First-principles data

Al3YN4 [Cm], barium substitutional on aluminum (Ba_Al), ordered-alloy cell, site 2a, N coordination number 4, mean distance to these N atoms 1.96 Å, with elemental reference states as the atomic chemical potentials by HSE06 hybrid DFT (remark: not checked against measurements) -> formation energy with Fermi level in mid gap 2.93 eV, most stable charge with Fermi level in mid gap -1 e, formation energy with Fermi level at valence band top (charge +1) 3.80 eV, formation energy with Fermi level at valence band top (charge 0) 4.17 eV, formation energy with Fermi level at valence band top (charge -1) 4.80 eV